Calculated properties

AsBa2Ca2OSb [I4mm, tetragonal]
functional: r2SCAN+rVV10
mean atoms-in-molecules (AIM) basin volume for Ba: 29.6 Å^3
mean atoms-in-molecules (AIM) basin volume for Ca: 13.7 Å^3
mean atoms-in-molecules (AIM) basin volume for Sb: 50.4 Å^3
mean atoms-in-molecules (AIM) basin volume for As: 44.5 Å^3
mean atoms-in-molecules (AIM) basin volume for O: 16.7 Å^3

As3RbZn4 [P4/mmm, tetragonal]
functional: r²SCAN
m* of holes parallel to the (001) plane: 0.34 mₑ
effective mass of holes in the c direction: 19 mₑ

In3Sr [P6_3/mmc, hexagonal]
functional: r²SCAN
real relative permittivity (n² − k²) at 633 nm: -17
imaginary dielectric function ε_2(633 nm): 18

CuGeHo3S7 [P6_3, hexagonal]
functional: r²SCAN
Pugh's ratio B/G: 2.02
P-wave velocity V_P: 4.37 km/s
shear-wave speed c_s: 2.38 km/s
mean acoustic wave velocity: 2.66 km/s
Debye temperature θ_D: 291 K
lower limit of lattice thermal conductivity: 0.69 W/mK

Sc3Sn [Pm-3m, cubic]
functional: r²SCAN
interband ε_2 at 3 eV: 7.5
interband ε_2 at 5 eV: 11

Cu3Gd3Sb4 [I-43d, cubic]
functional: r²SCAN
magnitude of e²qQ/h at the Cu site: 0.782 MHz
highest ν_NQR(Cu): 0.395 MHz
electric field gradient (EFG) V_zz at antimony nuclei: -16.7 ×10²¹ V/m²
EFG asymmetry parameter η at the Sb site: 0.01
magnitude of e²qQ/h at the Sb site: 219 MHz
highest ν_NQR(Sb): 65.8 MHz

CoNi2O24P6Ti3 [P1, triclinic]
functional: r2SCAN+U
formation energy from the elements: -2.5 eV/atom

Bi2CrO6Sc [P2_1/c, monoclinic]
functional: r2SCAN+U
density of states effective mass for electrons: 0.63 mₑ
N_c at 300 K: 1.3e+19 per cm³
energy separation to the next conduction band of the same spin: 0.41 eV
m_h*: 1.8 mₑ
hole density-of-states effective mass: 1.7 mₑ
effective DOS N_v (T = 300 K): 5.6e+19 per cm³